La4AsTe7 (space group P-4m2), neutral Te interstitial, 24-atom cell, from the pure elements; r2SCAN; formation energy 3.66 eV
rhombohedral Mg2Cu3Ge (magnesium copper germanide) (space group #166); r2SCAN; average DOS within approximately ±0.4 eV of the Fermi level 0.249 states/eV per atom
Ta2Mn3Si (space group P63/mmc), (10-10) surface, 12.5 Å film; HSE06 (remark: doubtful: the cells may be in different spin or electronic states, so their differences needn't come from the stated change); degree of spin polarisation around EF -7.84 %
ordered In0.5Ga0.5S0.5Se0.5, Pb incorporated on the Ga sublattice (Pb_Ga) in a sheet, 1-in-9 replacement; PBEsol (remark: doubtful); work function 5.14 eV
hexagonal ordered Cs0.5Rb0.5YSe2 (space group #187), neutral missing Se atom (V_Se) (site 2 of 2), 32-site supercell; LDA; net spin magnetisation per cell 0.000 μ_B; largest on-site spin moment 0.000 μ_B
brookite (TiO2), (010) slab, t_film = 4.6 Å; PBEsol; EA 4.70 eV; vs measured: TiO2 (phase not stated): electron affinity = 4 eV
Cs2SeCl6 (space group Fm-3m), (110) surface, 3.6 Å film; optB88-vdW (remark: doubtful: it includes the strain energy of another functional's geometry); surface formation energy 0.27 J m-2
tetragonal CuHg2GaTe4 (copper mercury gallium telluride) (space group #121), Ag incorporated on the Cu sublattice (Ag_Cu), 1-in-4 replacement; r2SCAN; unit-cell edge length a 6.310 angstrom; cell parameter along the c axis 12.72 angstrom; average distance from the dopant site to its 4 nearest neighbors 2.765 angstrom; relative change in volume per atom 1.479 %